formula  case  theory  remark  minimum segregation energy over all sites, referenced to an interstitial site in bulk IrAl (negative = attractive) [eV]
Σ3 [1-10](112) symmetric tilt grain boundary in IrAl of CsCl type, doped with H on an interstitial site  1 solute atom per 0.88 nm²  PBEsol  not checked against measurements  -0.97
interstitial F at the metastable form of the coincidence interface of IrAl(110) with O-terminated α-quartz SiO2(0001)  one solute per 1.27 nm² of interface, lattice-matched at 10:6 surface cells with a 0° twist, mismatch strain of 1.4% and -0.6% taken up by SiO2  r2SCAN  not checked against measurements; an idealized interface, with no sites tried inside the SiO2; the partner has distorted; the clean interface may be only metastable; the host has moments that may be an artifact  -5.95
interstitial N at the coincidence interface of IrAl(110) with Ta-terminated WC-type TaN(0001)  one solute per 1.14 nm² of interface, lattice-matched at 9:16 surface cells with a 5.9° twist, mismatch strain of -0.4% and -4.2% taken up by TaN  RPBE  not checked against measurements; an idealized interface, with no sites tried inside the TaN  -3.45